Computed values

Calculations on Co4InGe6 [I-42m] with DFT (r2SCAN) yield a N(EF) of 0.46 per eV per atom.

With DFT (r2SCAN), we obtain for Zr2CoP [P21/m, no. 11] a N(EF) of 0.67 per eV per atom.

With DFT (r2SCAN), we obtain for La2In2Sn [C2/m, no. 12] a N(EF) of 0.17 per eV per atom.

Calculations on LaZnAsN [P63mc, no. 186] with DFT (r2SCAN) yield a N(EF) of 0.85 per eV per atom.